Computed values

A neutral vacant Y site (9-fold site) in Y2I3 in C2/m, #12 (simulation box of 30 atoms) was studied in HSE06+D3(BJ), where its calculated maximum gap around the Fermi energy equals 0.525 eV, its calculated HOMO-LUMO gap equals 0.079 eV, its total magnetic moment per cell equals 3 Bohr magnetons and its maximum spin magnetic moment on a single atom equals 0.521 Bohr magnetons.